DFT results

Q: What does DFT-PBEsol give for ZrTiSi4 (F222) (+3% shear strain between [100] and [010])?
A: The density of states within about 0.2 eV of the Fermi level is 0.352 states/eV per atom, the energy relative to the unstrained cell is 4.406 meV/atom and the shear stress is 3.126 GPa.

Task: estimate the rev-vdW-DF2 result for Sn$_{2}$CGe (P$\bar{6}$m2).
Answer: volume 23.5 Å³/atom

Q: What does r2SCAN+D3(BJ) give for SnPtS$_{4}$ (P3m1)?
A: The static dielectric constant is 12.7.

Q: What does DFT-PBE give for HfSnO$_{4}$ (P$\bar{4}$m2)?
A: The mean electron effective mass is 0.28 m_e.

Q: What does TPSS give for L21 VNi$_{2}$Sn (remark: not the ground state)?
A: The density of states within about 0.2 eV of the Fermi level is 1.145 states/eV per atom, the mean Fermi velocity is 1.993 10⁵ m/s, the spin polarisation near the Fermi level is 48.57 % and the largest spin moment on one atom is 0.601 μB.

Q: What does AM05 give for γ-Nb$_{4}$N$_{3}$ (+3% equibiaxial strain in (001), other strain components zero)?
A: The density of states within about 0.2 eV of the Fermi level is 0.433 states/eV per atom.

Q: What does EAM (force field) give for TaMoCo$_{6}$ (P4/mmm)?
A: The shear modulus (Hill average) is 55.32 GPa, the Young's modulus (Hill average) is 150.8 GPa, the elastic constant C11 is 301.9 GPa, the elastic constant C12 is 75.73 GPa, the elastic constant C13 is 171.1 GPa and the elastic constant C33 is 216.1 GPa.

Q: What does DFT-r2SCAN give for W$_{7}$Nb (P$\bar{4}$m2)?
A: The density is 17.45 g/cm³, the mean distance to the nearest neighbour is 2.611 Å, the lattice constant a is 5.088 Å, the lattice constant c is 5.071 Å and the mean distance from the Nb site to its 14 nearest neighbours is 2.955 Å.

Task: estimate the PET-MAD-S 1.6 (machine-learned potential) result for hexagonal close-packed Ru (at p = 4 GPa).
Answer: lowest optical phonon at the zone centre (negative if imaginary) 192.3 cm⁻¹

Task: estimate the DFT-PBEsol result for YGaP2 (P3m1).
Answer: theoretical smallest direct gap 1.104 eV

Task: estimate the DFT-PBEsol result for a sheet of Hf2ZrS6 (+1% biaxial strain in its plane).
Answer: mean distance to the nearest neighbour 2.535 Å, height between the outermost atoms 2.864 Å, shortest distance from Zr to its first shell of neighbours 2.554 Å and longest distance from Zr to its first shell of neighbours 2.560 Å

Task: estimate the PBEsol+U result for ilmenite-type MnSnO$_{3}$ (at p = 12 GPa).
Answer: theoretical band gap 1.14 eV

Task: estimate the DFT-PBE result for Cu$_{2}$PbO$_{2}$ (C2/c).
Answer: formation energy -0.69 eV/atom

Task: estimate the DFT (LDA) result for L12 NbCo3 (Pm-3m) (at 7.5 GPa).
Answer: bulk modulus 315 GPa

Task: estimate the DFT (LDA) result for PbSnS$_{2}$ (P4/mmm) (constrained to the PbSnSe$_{2}$ lattice).
Answer: bulk modulus 41 GPa

Task: estimate the r2SCAN+SOC result for ordered Ba$_{0.5}$Ca$_{0.5}$TiO$_{3}$ (Fm$\bar{3}$m) ((111) in-plane biaxial strain of +0.75%) (remark: doubtful: the result may have an error that comes from the set-up or the analysis).
Answer: hole mass (harmonic mean over directions) 1.239 m_e